We ran HISS on a molybdenum atom occupying a gallium lattice site in wurtzite gallium nitride in P63mc (net spin 1 μB at charge +2 and 2 μB at charge +1) (remark: such values missed their lab check) and found that its relaxation energy in charge state +2, from the equilibrium geometry of charge state +1 is 0.71 eV, its Huang–Rhys factor on the q = +2 potential energy surface, starting from the q = +1 structure is 11, its effective mode energy in charge state +2, one-dimensional +2/+1 configuration coordinate is 59 meV, its relaxation energy in charge state +1, from the equilibrium geometry of charge state +2 is 0.72 eV, its Huang–Rhys factor on the q = +1 potential energy surface, starting from the q = +2 structure is 12 and its effective mode energy in charge state +1, one-dimensional +2/+1 configuration coordinate is 58 meV.

When a Zn atom (bonded to 4 O; 3.65 Å from the defect) at an O vacancy (charge 0; the missing O was bonded to 1 Ga and 2 Zn; nearest metals Zn at 1.6 Å, Ga at 1.7 Å, Zn at 1.8 Å, Zn at 2.7 Å and Zn at 3.3 Å) in amorphous InGaZnO4 is calculated with r2SCAN meta-GGA (remark: not checked against measurements; a learned potential made the glass; with the core hole its sign may differ), the Zn 1s binding energy shift without final-state effects, relative to the Zn average in the defect-free film is 0.27 eV and the initial-state contribution to the Zn 1s binding energy shift, referenced to the same atom with no defect present is 0.01 eV.

We ran r2SCAN on HSE06 geometries on the gold–boron complex (Au_Si–B_Si) in diamond cubic silicon (charge +1, spin 1/2, about C3v symmetry) (remark: sensitive to the k-mesh) and found that its total net spin on gold atoms is 0.12 electrons, its total net spin on boron atoms is 0.27 electrons and its total net spin on silicon atoms is 0.61 electrons.

When the {100}-microfaceted close-packed step (A step) on the (111) surface of CoSi2 (cobalt disilicide) (fluorite structure, unreconstructed, terrace ending in a whole Si-Co-Si layer, one layer high, from the vicinal (335) surface with terraces 11.9 Å wide, lowest-energy edge termination in PBEsol at midway chemical potentials, whose least coordinated atom is Si with 5 neighbours, with 1 more Si atom per period than the crystal and its terraces would have, for the Si atom with 7 neighbours within 2.76 Å) is calculated with GGA-PBEsol, the atomic shift from the bulk-truncated position perpendicular to the vicinal plane (positive toward the vacuum) is -0.08 Å and the average change from bulk in the lengths of bonds to neighboring atoms is -2.2 %.